{"compound": "gaseous MoCl5⁺", "system": "cation of: molybdenum pentachloride", "method": "ωB97M-V//ωB97X-D3(BJ)", "ground-state multiplicity": 1}
{"compound": "Ag", "space_group": "Fm-3m, No. 225", "system": "free-standing [111] nanowire (d = 0.98 nm), 31 atoms per repeat", "method": "r2SCAN", "density of states at the Fermi level [states/(eV atom)]": 0.407}
{"compound": "amorphous In-Ga oxide (In:Ga = 1:1)", "system": "Ga atom (neighbours O at 1.79, 1.83, 1.92, 1.99 and 2.12 Å; nearest metal Ga at 2.88 Å; 2.44 Å from the defect) at interstitial H (charge +1; as a hydroxyl; nearest metals Ga at 2.4 Å, In at 2.6 Å, Ga at 2.9 Å, In at 3.0 Å and In at 3.2 Å)", "method": "LAK on r2SCAN geometries", "remark": "such values missed their lab check; a learned potential made the glass", "nuclear quadrupole coupling constant C_Q of ⁷¹Ga [MHz]": -30.0, "asymmetry parameter η of the electric field gradient tensor": 0.18}
{"compound": "gas-phase reaction Nb(CH3O)5 → NbH(CH3O)4 + HCHO", "method": "ωB97M(2)//PBE0-D3(BJ)", "remark": "not checked against measurements", "molar enthalpy of reaction at 298 K [kJ/mol]": 207.1}
{"compound": "monoclinic (P21/c) HfO2 with Ce on 6.25% of the cation sites", "system": "clamped to the polar phase's (001) plane at -2% biaxial strain, in its own lowest orientation, one quasi-random Hf30Ce2O64 cell", "method": "r2SCAN+rVV10", "remark": "not checked against measurements", "computed electronic band gap (counting any defect levels) [eV]": 2.65}
{"compound": "gas-phase MoCl4I fragmenting into MoCl4 and atomic iodine", "method": "r2SCAN-D4//ωB97X-D3(BJ)", "remark": "not checked against measurements", "BDE(0 K) [eV]": 0.84}
{"compound": "gas-phase dissociation Ru(PhEt)(C4H6)⁺ → Ru(C4H6)⁺ + PhEt", "system": "PhEt: ethylbenzene, ligand: butadiene", "method": "ωB97M-V//ωB97X-D3(BJ)", "remark": "not checked against measurements", "fragmentation energy at 0 K [eV]": 3.24}
{"compound": "H-containing amorphous SiOCN (11 at.% H, simulated as Si40O40N18C10H14)", "system": "reaction Si-O + H2O → Si-OH + H-O of one molecule with one Si-O bond, mean over 3 typical bonds", "method": "PBE0-D3(BJ) on r2SCAN+rVV10 geometries", "remark": "the same calculation in r2SCAN+rVV10 missed its lab check on reaction energies; the glass is a bond-switching model; at some sites the attacked bond doesn't fully break", "reaction energy ΔE referenced to the isolated molecule and the bare glass, negative if favorable [eV]": 0.99}
{"compound": "aminated m-HfO2(001) with 3.8 bridging NH2/nm² and 3.8 bridging OH/nm²", "system": "O atom (bonded to H and C; donating an H bond to O) of intact adsorbed acetic acid, coverage 0.95 per nm²", "method": "r2SCAN on r2SCAN+rVV10 geometries", "remark": "the surface is metastable, as it has a lower form; at best metastable, as a reacted form is lower; a bond of the surface opens", "ground-state Bader charge of O [e]": -1.23, "final-state Bader charge of O, including the core-hole charge [e]": -0.74, "adsorbate's uptake of Bader electrons in response to core ionisation (overstates the charge transfer)": 0.28}
{"compound": "LaMg2Pd", "space_group": "Cmcm", "system": "r2SCAN structure, axes a < c < b", "method": "r2SCAN + spin-orbit coupling", "ρλ along the a axis at constant λ [×10⁻¹⁶ Ω m²]": 14.4, "b-axis ρ₀λ figure of merit in the constant-mean-free-path approximation [×10⁻¹⁶ Ω m²]": 43.5, "ρ₀λ product along c (constant mean free path approximation) [×10⁻¹⁶ Ω m²]": 24.0, "ρλ (constant λ, from direction-averaged σ) [×10⁻¹⁶ Ω m²]": 22.4}
{"compound": "aqueous conversion of [Zr(NO2)(OH)3(H2O)2] (distorted octahedral, singlet, ligand bound by 1 O) to [Zr(NO2)(OH)3(H2O)3] (capped octahedral, singlet, ligand bound by 1 O)", "system": "balanced by liquid water; ligand, in any protonation state: nitrite", "method": "r2SCAN-D4/SMD//B3LYP-D4 with no outer waters", "remark": "not checked against measurements", "standard Gibbs energy change at 25 °C [kJ/mol]": 24.1}
{"compound": "coincidence interface of Ru(0001) with β-Si3N4(0001)", "system": "matched at 25:3 surface cells, rotated by 30°, Si3N4 strained by 2.6% and 2.6%", "method": "r2SCAN+rVV10", "remark": "not checked against measurements; an idealized interface", "work of separation for cleavage within the Ru, with its interfacial layer left attached [J/m^2]": 5.89}
{"compound": "Ti_Si in the TiN(001)/a-SiO2/TiN(001) stack with 1.7 excess O per nm²", "system": "2.1 Å from the electrode's outer plane at interface 1, at a site bonded to 1 N + 3 O, 8.6×10¹³ per cm²", "method": "PBEsol", "remark": "one site in one model", "number of electrons transferred from the defect to the electrode (Bader)": -0.51, "net Bader charge of the Ti atom [e]": 2.00}
{"compound": "gas-phase reaction CH3C(O)CHCCH2 → CH2CCHCO + CH3", "method": "a collision-limit estimate on CCSD(T)//PBE0-D3(BJ) with Lindemann falloff", "remark": "not checked against measurements", "log10 of an upper bound on the rate constant in s⁻¹ at 300 °C, in 100 Pa of N2": -13.7}
{"compound": "first intermediate in the aqueous cleavage of the Si-O bond of Si(OSiH3)F2-OSiH3 (a cluster model of SiO2) by F⁻ with NH4⁺", "system": "3 further explicit waters, etchant at 1 mol/L, its parts already together, associative path; at this point: adduct", "method": "ωB97M-V/SMD//B3LYP-D4", "Wiberg bond order between the central Si and the leaving O": 0.66, "net atomic charge of the silicon centre from intrinsic atomic orbitals [e]": 1.99, "partial charge on the leaving oxygen from intrinsic atomic orbital analysis [e]": -1.01}
{"compound": "one Mg atom on free-standing single-layer h-BN with a tetravacancy (one N and its three neighbours) where O replaces each of the 6 rim atoms", "method": "RPBE on r2SCAN+rVV10 geometries", "remark": "not checked against measurements; the saddle is unconfirmed", "trans-sheet penetration energy barrier measured from the as-landed position [eV]": 1.30}